Calculated properties

Within the study of a defect (r2SCAN+rVV10, against HSE06's band edges), a Se-site vacancy in PdRb₂Se₂ [Immm, #71] is found to have an E_f(defect) at EF = (EV + EC)/2 for the most favorable chemical potentials of 1.44 eV.
Li in an interstitial position in tin disulfide [Fd-3m, #227] was studied in the study of a defect (r2SCAN, against HSE06's band edges), where its E_f(defect) at EF = (EV + EC)/2 for the most favorable chemical potentials equals -0.78 eV and its energy to form the interstitial from its elemental reservoir at a mid-gap Fermi level equals -2.94 eV.